Q: What does DFT-r2SCAN give for CaAuBi [P63/mmc]?
A: The ρ is 9.029 g/cm3, the mean nearest-neighbor separation is 2.993 Å, the a is 4.788 Å, the unit-cell parameter c is 8.265 Å and the mean distance between the gold site and the 3 closest atoms is 2.764 Å.

Task: estimate the DFT-r2SCAN result for Ru8Zr [#139].
Answer: ρ 11.48 g/cm3, mean nearest-neighbor separation 2.610 Å, a 8.223 Å, unit-cell parameter c 3.848 Å and mean distance between the ruthenium site and the 12 closest atoms 2.726 Å

Task: estimate the DFT-r2SCAN result for Fe2Ba2OSe2Br2 [#139].
Answer: ρ 5.644 g/cm3, mean nearest-neighbor separation 2.744 Å, a 4.456 Å, unit-cell parameter c 21.34 Å and mean distance between the bromine site and the 8 closest atoms 3.167 Å

Q: What does r2SCAN+rVV10 give for ZrSiC2 [#160]?
A: The ρ is 4.242 g/cm3, the mean nearest-neighbor separation is 1.803 Å, the a is 3.266 Å, the unit-cell parameter c is 18.22 Å and the mean distance between the zirconium site and the 3 closest atoms is 2.133 Å.

Task: estimate the DFT-r2SCAN result for SnPtLaSi [#63].
Answer: ρ 8.830 g/cm3, mean nearest-neighbor separation 2.707 Å, a 4.421 Å, lattice constant b 18.32 Å, unit-cell parameter c 4.466 Å and mean distance between the tin site and the 3 closest atoms 2.759 Å

Q: What does DFT-HSE06 give for Nb2Mg4S9 [#176]?
A: The ρ is 3.088 g/cm3, the mean nearest-neighbor separation is 2.367 Å, the a is 6.350 Å, the unit-cell parameter c is 17.60 Å and the average S-site bond length (first coordination sphere) is 2.532 Å.

Task: estimate the DFT-r2SCAN result for In2CoYb [#63].
Answer: ρ 9.342 g/cm3, mean nearest-neighbor separation 2.728 Å, a 4.194 Å, lattice constant b 10.24 Å, unit-cell parameter c 7.644 Å and mean distance between the cobalt site and the 9 closest atoms 2.788 Å

Q: What does DFT-r2SCAN give for LaMnAl6 [P4/mmm] (spins alternating (100) planes)?
A: The ρ is 3.765 g/cm3 and the mean nearest-neighbor separation is 2.646 Å.